First-principles data

Ba2O(CO3) (Fmm2) by r²SCAN => formation energy -2.38 eV per atom